## first transition state in the aqueous cleavage of the Ga-As bond of Ga(OH)2(H2O)-AsH2 (a cluster model of GaAs) by acetic acid, 3 further explicit waters, etchant at 1 mol/L, a path on which the metal first binds the new group; at this point: Ga-O forms and H transfer
ωB97M-V/SMD//B3LYP-D4 results
Wiberg bond order between the central Ga and the leaving As: 0.96
q$_{IAO}$(central Ga): 1.02 e
IAO charge on the leaving As: -0.14 e
Wiberg index for the partially formed Ga-O bond: 0.26